Computed values

compound  space group  method  result
Rb$_2$K$_2$HgBi$_2$  R-3m, rhombohedral  r²SCAN+rVV10  average Bader charge of Rb 0.73 e; average Bader charge of K 0.74 e; average Bader charge of Hg -0.51 e; average Bader charge of Bi -1.22 e
Zr$_2$Mn$_2$Sn  Cmmm, orthorhombic  r²SCAN  average Bader charge of Zr 1.09 e; average Bader charge of Mn -0.56 e; average Bader charge of Sn -1.06 e
C$_{14}$H$_8$Ag$_2$N$_8$  P-1, triclinic  r²SCAN+rVV10  average Bader charge of Ag 0.66 e; average Bader charge of C 0.66 e; average Bader charge of N -1.41 e; average Bader charge of H 0.10 e
HfRh$_2$P$_2$  P-3m1, trigonal  r²SCAN  average Bader charge of Hf 1.81 e; average Bader charge of Rh -0.25 e; average Bader charge of P -0.65 e
Ce$_2$Mg$_{17}$Ru$_4$  I-42m, tetragonal  r²SCAN  average Bader charge of Ce 0.79 e; average Bader charge of Mg 1.13 e; average Bader charge of Ru -5.20 e
BiAlO$_3$  Pnma, orthorhombic  r²SCAN  average Bader charge of Bi 1.98 e; average Bader charge of Al 2.59 e; average Bader charge of O -1.53 e
YFe$_4$B$_2$  Cmmm, orthorhombic  r²SCAN  average Bader charge of Y 1.70 e; average Bader charge of Fe 0.07 e; average Bader charge of B -0.99 e
La2Ir3AgGe4  P-4m2  r²SCAN  average Bader charge of La 1.62 e; average Bader charge of Ir -1.20 e; average Bader charge of Ag -0.20 e; average Bader charge of Ge 0.14 e
HgMnF$_2$  R-3m, rhombohedral  r²SCAN+U+rVV10  average Bader charge of Hg 0.02 e; average Bader charge of Mn 1.64 e; average Bader charge of F -0.83 e
Ba$_2$YCr$_2$F$_{11}$  P3$_2$, trigonal  r²SCAN+U  average Bader charge of Ba 1.75 e; average Bader charge of Y 2.38 e; average Bader charge of Cr 1.58 e; average Bader charge of F -0.82 e
CsRb2ThI8  P2/m  r²SCAN+rVV10  average Bader charge of Cs 0.86 e; average Bader charge of Rb 0.83 e; average Bader charge of Th 2.23 e; average Bader charge of I -0.59 e
C2H6O2S  Cmcm  r²SCAN+rVV10  average Bader charge of C -0.23 e; average Bader charge of H 0.11 e; average Bader charge of O -1.40 e; average Bader charge of S 2.59 e
Hf$_6$Pt$_7$Al$_{16}$  Fm-3m, cubic  r²SCAN  average Bader charge of Hf 1.16 e; average Bader charge of Pt -4.61 e; average Bader charge of Al 1.58 e
Ni$_4$Pt$_5$  P1, triclinic  r²SCAN  average Bader charge of Ni 0.37 e; average Bader charge of Pt -0.30 e
YCuAu  P-6m2, hexagonal  r²SCAN  average Bader charge of Y 1.78 e; average Bader charge of Cu -0.41 e; average Bader charge of Au -1.37 e
Y$_3$Rh$_2$Ga$_4$  C2/m, monoclinic  r²SCAN  average Bader charge of Y 1.68 e; average Bader charge of Rh -1.48 e; average Bader charge of Ga -0.53 e